DFT results

formula & space group & case & functional & remark & result \\
\hline
ZnSn₃O₄ & - & ultrathin sheet & GGA-PBEsol & doubtful & ionization energy 5.35 eV \\
TaNb₂Co₈Al & Cm, No. 8 & - & GGA-PBE & - & formation energy -0.27 eV/atom \\